First-principles data

- C15 Pt2Pu, V_Pu^{×}, Pt-rich limit, 24-atom supercell: HSE06 (remark: doubtful: it includes the strain energy of another functional's geometry) formation enthalpy -2.77 eV
- Sr2Rh4AgSn3 intermetallic in P-4m2: PBEsol mean density of states in a window of roughly ±0.4 eV centred on EF 0.458 states/eV per atom
- nickel silicide (NiSi) in Pmmn, Al_Ni, 1 out of 16: rev-vdW-DF2 (remark: doubtful: it includes the strain energy of another functional's geometry) substitutional energy 2.31 eV
- FeCo9 intermetallic in P-6m2: LDA mean density of states in a window of roughly ±0.4 eV centred on EF 1.010 states/eV per atom, degree of spin polarisation around EF -51.43 %, largest on-site spin moment 2.388 μ_B